Simulation summary

Q: What does HSE06 give for K2Cu (P6/mmm, No. 191)?
A: The lowest optical phonon at the zone centre (negative if imaginary) is -52.79 cm⁻¹.

Q: What does SevenNet-l3i5 (machine-learned potential) give for TaV5C4 (P4/m, No. 83)?
A: The lowest optical phonon at the zone centre (negative if imaginary) is 88.12 cm⁻¹.

Task: estimate the SevenNet-0 (machine-learned potential) result for Pb2TiSnO6 (Fm-3m, No. 225).
Answer: lowest optical phonon at the zone centre (negative if imaginary) -136.8 cm⁻¹

Q: What does PET-OMat-S (machine-learned potential) give for AuSnSb (F-43m, No. 216)?
A: The lowest optical phonon at the zone centre (negative if imaginary) is 78.09 cm⁻¹.

Q: What does MACE-MPA-0 (machine-learned potential) give for Pt2GaSn (Fdd2, No. 43)?
A: The lowest optical phonon at the zone centre (negative if imaginary) is 32.81 cm⁻¹.

Q: What does EAM (force field) give for TiCoCu (P4/nmm) (remark: doubtful: it relaxed to a cell whose proportions differ from the given one's by over 8%)?
A: The lowest optical phonon at the zone centre (negative if imaginary) is 120.6 cm⁻¹.

Q: What does PBEsol give for Li3N (P6/mmm, No. 191) ((0001) in-plane biaxial strain of +2.4%, no out-of-plane cell relaxation)?
A: The lowest optical phonon at the zone centre (negative if imaginary) is -67.85 cm⁻¹.

Task: estimate the PBEsol result for InBN2 (P-3m1, No. 164).
Answer: lowest optical phonon at the zone centre (negative if imaginary) -552.5 cm⁻¹

Q: What does MACE-MPA-0 (machine-learned potential) give for MoWTiHf2N5 (Imm2, No. 44)?
A: The lowest optical phonon at the zone centre (negative if imaginary) is -117.3 cm⁻¹.

Q: What does PET-OMat-S (machine-learned potential) give for Nb2CSb MAX phase?
A: The lowest optical phonon at the zone centre (negative if imaginary) is 76.27 cm⁻¹.

Q: What does SevenNet-0 (machine-learned potential) give for Zn2SnSiAs4 (Ama2, No. 40)?
A: The lowest optical phonon at the zone centre (negative if imaginary) is 44.69 cm⁻¹.

Task: estimate the HSE06 result for Pt3Se2 (R32).
Answer: lowest optical phonon at the zone centre (negative if imaginary) 98.81 cm⁻¹